rhombohedral CuAl (10$\bar{1}$0) surface (No. 166), 4.0 Å thick
functional: PBE
surface energy σ: 1.1 J m⁻²

hexagonal Sn$_{2}$Hf (0001) surface (No. 180), 12.8 Å thick
functional: PBEsol
remark: doubtful: it includes the strain energy of another functional's geometry
surface energy σ: 1.4 J m⁻²

L12 AuAg$_{3}$ (1 1 1) surface (No. 221), 4.7 Å thick
functional: SevenNet-l3i5 (machine-learned potential)
surface energy σ: 0.8 J m⁻²

galena (PbS) (No. 225), (0 0 1) slab, 5.9 Å thick
functional: PW91
remark: doubtful: it includes the strain energy of another functional's geometry
surface energy σ: 0.1 J m⁻²

rock-salt MgO (1 1 0) surface, 7.5 Å thick
functional: rigid-ion Morse (force field)
surface energy σ: 2.0 J m⁻²
experimental value: MgO (Fm-3m): mean surface energy = 1 J/m² (298 K, in vacuum or inert gas)

tetragonal Zr$_{2}$HfCN$_{2}$ (1 1 0) surface (No. 107), 9.2 Å thick
functional: LDA
remark: doubtful: it includes the strain energy of another functional's geometry
surface energy σ: 1.9 J m⁻²

triclinic GeCSi$_{4}$ (1 1 0) surface (No. 2), 13.8 Å thick
functional: PBE
surface energy σ: 1.9 J m⁻²

tetragonal NiPtCoRu (1 1 0) surface (No. 99), 3.7 Å thick
functional: MACE-MPA-0 (machine-learned potential)
surface energy σ: 2.2 J m⁻²